crystal & space group & system & theory & remark & result \\
\hline
gaseous InF3(NCMe) & - & name: (acetonitrile)trifluoroindium & binary-encounter-Bethe (BEB) theory on G0W0 levels//ωB97X-D3(BJ) & not checked against measurements & total electron-impact ionization cross section at 200 eV 12.1 Å²; total electron-impact ionization cross section at 500 eV 7.81 Å²; total electron-impact ionization cross section at 1000 eV 4.94 Å² \\
the reaction AlClI* → AlCl* + I* on Al/Cu-terminated θ-CuAl2(101) & - & - & harmonic transition-state theory on rev-vdW-DF2 & this method missed its lab check on barriers & log10 of the forward rate constant in s⁻¹ (200 °C) 9.8; log10 of the forward rate constant in s⁻¹ (300 °C) 10.3; log10 of the forward rate constant in s⁻¹ (400 °C) 10.6; log10 of the backward rate constant in s⁻¹ (300 °C, per site at unit coverages) 8.4 \\
amorphous phase of In-Ga-Zn-O with 3:1:1 cation stoichiometry & - & In atom (bonded to 5 O; 3.95 Å from the defect) at interstitial H (charge -1; as a hydroxyl; nearest metals Zn at 2.6 Å, In at 2.9 Å, In at 2.9 Å, Ga at 3.0 Å and In at 3.1 Å) & LAK on r2SCAN geometries & such values missed their lab check, which had only other elements; a learned potential made the glass; it may ionize in a larger cell; metals trap two of the electrons, and in HSE06 such forms are almost never as stable as charge +1 & quadrupole coupling C_Q of ¹¹⁵In 72 MHz \\
amorphous ternary oxide containing indium and gallium in a mole ratio of 1 to 5 & - & Ga atom (bonded to 5 O at 1.84 to 1.92 Å), defect-free quenched configuration #7 & HSE06 on r2SCAN geometries & such values missed their lab check; a learned potential made the glass & quadrupole coupling C_Q of ⁷¹Ga 17.3 MHz \\
molybdenum & No. 229 & (100) cleavage with Nb replacing Mo atoms at the fracture plane, 1 Nb per 4 primitive in-plane unit cells (planar density 2.52 × 10¹⁴ cm⁻²), electrically neutral cell, fracture plane between layers initially 1.58 Å apart & r²SCAN & may be of another magnetic state; r2SCAN probably overstates the clean faces' magnetism & traction (at a rigid opening of 0.25 Å) 30.8 GPa; traction (at a rigid opening of 0.45 Å) 40.4 GPa; traction (at a rigid opening of 0.65 Å) 42.2 GPa; traction (at a rigid opening of 0.9 Å) 39.5 GPa; traction (at a rigid opening of 1.4 Å) 28.6 GPa; traction (at a rigid opening of 2.2 Å) 12.1 GPa \\
ordered Mg$_{0.5}$Zn$_{0.5}$O & No. 26 & Ir substitutional on Zn, ordered alloy, chemical potentials referenced to the elemental phases & HSE & a hybrid suits this metal reservoir poorly; not checked against measurements & formation energy with Fermi level at valence band top (charge -1) 9.33 eV \\
amorphous SiO2 with 2.1 OSiMe3 and 2.1 OH per nm² & - & O atom (in O3; bonded to O, and to C of the surface) of reacted O3 (turned into CH3O3 (with CH3 from the slab, on Si)), coverage 0.69 per nm² & r2SCAN ΔSCF on r2SCAN+rVV10 geometries & its lab check passed, but had no case like this; one small patch, and a learned potential made the glass; the surface is metastable, as it has a lower form; other products may be lower & core-level O 1s binding energy (from the vacuum level of the adsorbate-free surface, calibrated to one measured line) 538.78 eV; core-level O 1s binding-energy shift (relative to the substrate's own line) 1.20 eV; initial-state part of the O 1s shift (relative to the substrate's own line) 1.33 eV; final-state (screening) part of the O 1s shift (relative to the substrate's own line) -0.13 eV \\
amorphous HfO2 on amorphous InGaZnO4 & - & In atom (bonded to 3 O at 2.30 to 2.34 Å; 2.8 Å from the defect's centre; 0.1 Å into the amorphous InGaZnO4 from the interface) at an O vacancy (charge 0; 1.9 Å into the amorphous HfO2 from the interface) in a stack & PBEsol ΔSCF on HSE06 geometries & atoms' shifts narrowly missed their lab check; one small model of the interface; includes a wider rearrangement of the stack; atoms move off their sites; the carrier is trapped on other atoms nearby & core-level In 3d binding-energy shift (relative to the mean line inside the amorphous InGaZnO4 without the defect) -0.75 eV; initial-state part of the In 3d shift (relative to the mean line inside the amorphous InGaZnO4 without the defect) -0.23 eV; final-state (screening) part of the In 3d shift (relative to the mean line inside the amorphous InGaZnO4 without the defect) -0.52 eV \\